Simulation summary

At the r²SCAN level, chlorine substituting for oxygen in amorphous indium gallium zinc oxide (In:Ga:Zn = 2:1:1) (threefold O site in the pristine host, with Ga at 1.84 Å, Zn at 1.86 Å and In at 2.14 Å) (remark: a learned potential made the glass; not checked against measurements; one site in one model; includes a lasting rearrangement of the glass) shows a transition level below conduction band (+1/-1) of -1.02 eV.

According to r²SCAN, Cl on O's site in amorphous InGaZnO4 (cooled at 3 K/ps) (at an O site originally bonded to Ga at 1.87 Å, Zn at 2.06 Å, In at 2.12 Å) (remark: a learned potential made the glass; not checked against measurements; one site in one model; in a larger cell the conduction band may take its electrons) has a transition level below conduction band (+1/-1) of -0.98 eV.

According to DD-PBE0, amorphous indium zinc oxide (1:2 In:Zn) with one O replaced by N (O site, d(O–Zn) = 1.95, 2.03 Å and d(O–In) = 2.12, 2.51 Å in the pristine structure) (remark: a learned potential made the glass; not checked against measurements, and a related check on crystals missed; a single hole may be bound too weakly; one site in one model; includes a lasting rearrangement of the glass) has a transition level below conduction band (+1/0) of 0.86 eV and a transition level above valence band (+1/0) of 2.05 eV.

According to HISS, nitrogen substituting for oxygen in amorphous indium gallium zinc oxide (In:Ga:Zn = 1:2:1) (oxygen site, nearest neighbors in the defect-free cell: Zn 1.99 Å, In 2.16 Å, Ga 2.18 Å, In 2.23 Å) (remark: a learned potential made the glass; not checked against measurements, and a related check on crystals missed; a single hole may be bound too weakly; one site in one model) has a transition level below conduction band (+1/0) of 2.75 eV, a transition level below conduction band (0/-1) of 0.87 eV, a transition level above valence band (+1/0) of 0.87 eV and a transition level above valence band (0/-1) of 2.75 eV.